DFT results

When the gas-phase reaction P(iBu)3 → P(iBu)2 + iBu is calculated with PBE0-D3(BJ), the P-C distance to the leaving ligand in the reactant is 1.849 Å, the total Wiberg-Mayer bond order to the leaving ligand is 0.96, the relaxed force constant of the bond that breaks is 276 N/m, the Bader charge on the leaving ligand in the reactant is -0.50 e and the electronic dissociation energy to unrelaxed fragments is 341 kJ/mol.